At the LAK on r²SCAN geometries level, an In atom (bonded to 6 O; 3.77 Å from the defect) at an O vacancy (charge 0; the missing O was bonded to 3 In and 1 Zn; nearest metals In at 1.9 Å, Zn at 2.3 Å, In at 2.4 Å, In at 2.5 Å and Zn at 2.8 Å) in amorphous oxide with a metal composition of In:Ga:Zn = 2:1:3 (remark: such values missed their lab check, which had only other elements; a learned potential made the glass; it may ionize in a larger cell) shows an indium-115 quadrupolar coupling C_Q of -207 MHz. According to r²SCAN+rVV10, a shorted capacitor of wurtzite Al0.86Sc0.14N (0001) between Rh(111) electrodes (8 cation planes thick, ordered alloy with zigzag chains of the rarer cation, fcc Rh strained to fit the film, abrupt single-domain model) (remark: this method missed its lab check; includes any change in the interface's bonding) has an electron barrier change ΔΦn upon polarization switching (away from the electrode minus toward it) of -0.09 eV and an effective screening length λ_eff of -0.003 Å. At the r²SCAN+rVV10 level, the etch step (*F)(*O)2(*OH)GaF2 → the surface without it + GaF3(g) (GaF3 leaving; once the site has reacted with 3 HF) on pristine (010) facet of β-phase Ga2O3 (supercell cross-section 1.37 nm²) (remark: not checked against measurements; it's only for a move to another site; the saddle may be that of another motion; the surface is metastable, as it has a lower form) shows an activation barrier of 1.99 eV and a reverse activation barrier with respect to the adsorbed final state of 1.16 eV. According to PBEsol on r²SCAN geometries, an extra Rh atom in organosilicate glass (SiCOH) with one methyl group to three Si (charge 0, mean over cells) (remark: not checked against measurements; the glass is a bond-switching model) has an energy barrier to migrate 10 Å from the most stable site of 1.59 eV. At the spin-polarized r²SCAN+rVV10 on geometries relaxed without spin level, a T-phase (P4mm) KNbO3 (001) layer between two grounded V (001) contacts (17 cation planes thick, ending in KO, bcc V strained to fit the film, started as one domain, polarity named as it started) (remark: the same calculation in HSE06 missed its lab check; the electrode is strained by up to 5.8%; the film split into two opposed domains, so its polarization and field are only means; sensitive to the k-mesh; carriers spilled into the film in r2SCAN+rVV10, so barriers and fields reflect a pinned band edge, not the interface; rough, as the potential in the film isn't linear) shows an EC − EF at the interface that the polarisation points away from of -0.46 eV, an electron Schottky barrier height with polarization pointing toward the interface of -0.44 eV, a p-type Schottky barrier with polarisation pointing away from the interface of 2.41 eV and a hole Schottky barrier height with polarization pointing toward the interface of 2.39 eV. According to r²SCAN+rVV10, the reaction Si-C + HCl → Si-Cl + H-C of one molecule with one Si-C bond in silicon oxycarbide (amorphous, 9 at% C, 0 at% H, model formula Si42C10O64) (one representative site: d(Si–C) = 1.89 Å, attacked Si neighbors 2 O + 2 C, leaving C neighbors 4 Si, ∠Si–C–Si = 84°, 103°, 112° from this bond) (remark: not checked against measurements; the glass is a bond-switching model) has an E(pre-reaction complex) − E(empty glass) − E(free molecule) of 1.50 eV. At the RPBE//rev-vdW-DF2 level, adsorbed Ru(acac)2(CO)2 → adsorbed Ru(CH3C(O)CHC(CH2)O)(acac)(CO)2 + adsorbed H on Ru(0001) pre-covered by NH at 3.8 nm⁻² (1.59 nm² cell, acac: acetylacetonate) (remark: the reactant is unbound in this method, so this means little) shows an activation energy from the adsorbed reactant of 0.21 eV. At the LC-ωPBE-D3(BJ)/SMD//B3LYP-D4 level, the aqueous silicon oxynitride etch step in which water breaks the Si-N bond of the model cluster Si(OSiH3)(NH2)2-NHSiH3 with the help of H3PO4 (extra explicit waters: 3, etchant: 1 M, mechanism: associative) (remark: this method missed its lab check; probably overstates the barrier, as another protonated group would leave first; another of the molecules may react from a side branch more easily; ωB97M-V's Si-N barriers are far below those from measured etch rates) shows an activation free energy at 25 °C (largest rise from the reactants or any earlier minimum) of 65.1 kJ mol⁻¹ and a log10 of the reaction rate per bond in 1/s from the Eyring equation at 25 °C with 1 M etchant of 1.4. According to PBEsol on HSE06 geometries, the Be-B pair (Be_Al–B_Al) in 2H-AlN (charge 0, spin 1/2, about C1 symmetry, nucleus: B with 4 N at 1.60 to 1.67 Å, part of the defect, 1.6 Å from the atom with the most spin) has a ¹¹B Fermi contact term A_iso of -17.3 MHz, an axial part b of the boron-11 hyperfine tensor (where A∥ = a + 2b) of 2.04 MHz, a ¹¹B nuclear quadrupole coupling eQV_zz/h of 0.35 MHz and a Voronoi atomic spin population ρ of -0.006 electrons. At the rev-vdW-DF2 level, CH3NC(CH3)NCH2/CoSi2(110) with mixed Co/Si termination shows a minimum bond length from adsorbed-species carbon to surface silicon of 1.95 Å, a minimum bond length from adsorbed-species nitrogen to surface silicon of 1.80 Å, a minimum bond length from adsorbed-species nitrogen to surface cobalt of 1.96 Å, a longest carbon-nitrogen bond length in the adsorbate of 1.46 Å and a d(C–C) in the adsorbate of 1.50 Å. At the ωB97M-V//r²SCAN+rVV10 level, the reaction AlCH3(g) → AlCH3* (adsorption of a growth species) on H-terminated GaN(000-1) (θ(H) = 3/4, in-plane cell area 1.05 nm²) (remark: not checked against measurements) shows an E_ads (negative for exothermic adsorption) of -1.61 eV. At the LAK on r²SCAN geometries level, an O atom (bonded to 2 In and 1 Zn; 3.14 Å from the defect) at interstitial H (charge -1; as H on metal; nearest metals Zn at 1.7 Å, Ga at 1.9 Å, Zn at 2.4 Å, Ga at 2.5 Å and In at 3.4 Å) in amorphous oxide with a metal composition of In:Ga:Zn = 1:2:1 (remark: such values missed their lab check; a learned potential made the glass; usually not the lowest form at this charge) shows an oxygen-17 quadrupolar coupling C_Q of -3.62 MHz. At the HSE06-D3(BJ)//r²SCAN+rVV10 level, the reaction O-Ti(NMe2)3* + O3 → O-Ti(NMe2)2(NMeCH2-OOOH)* (oxidant's insertion; following O-H* + Ti(NMe2)4 → O-Ti(NMe2)3* + HNMe2; the grafted Ti is bonded to one O of the surface) on hydroxylated TiO2 (anatase) (001), 4.7 terminal OH/nm^2 (periodic surface cell, 1.28 nm²) (remark: not checked against measurements; the starting surface has a lower form) shows a reaction energy relative to the separated reactants of -2.44 eV. At the r²SCAN+rVV10 level, a ferroelectric o-phase (Pca21) ZrO2 (001) layer between two grounded Al (110) contacts (8 cation planes thick, fcc Al strained to fit the film, abrupt single-domain model, polarization counted from cubic fluorite, polarized from bottom to top, with one O moved from the film's outermost layer into the electrode at the top interface, one per 80 Å², neutral cell, planes counted from the interface that the polarization points away from) (remark: not checked against measurements; the electrode is strained by up to 6.5%; an electrode reconstructed) shows a local density of states at the Fermi energy in cation plane 7 of 0.031 per eV per cation and a local density of states at the Fermi energy in cation plane 8 of 0.16 per eV per cation. According to r2SCAN, R3m InGaZnO4 with 11.1% of the Zn atoms replaced by Sb (1.4×10²¹ cm⁻³) (Ga and Zn ordered into separate layers, periodic C1h impurity centers in the neutral charge state, lattice vectors from r2SCAN before doping, SOC off) (remark: not checked against measurements; another form is close in energy, and other methods may prefer it) has a doping-induced valence band edge shift (aligned at the host cores) of -0.157 eV, a retained spectral weight at the valence band maximum (VBM) of 78 %, a proportion of the VBM wavefunction residing on Sb of 0.3 %, a host-core-aligned shift of the conduction band minimum (CBM) with doping of 0.580 eV, a remaining spectral weight at the bottom of the conduction band of 52 % and a fraction of the conduction band edge state on antimony of 15 %. At the PW6B95-D3(BJ)//ωB97X-D3(BJ) level, the homogeneous gas-phase protolytic reaction between SiCl(CH3)3 and PH3 producing CH3SiCl(CH3)PH2 and CH4 shows a reaction enthalpy ΔHr (298 K) of -19.1 kJ mol⁻¹.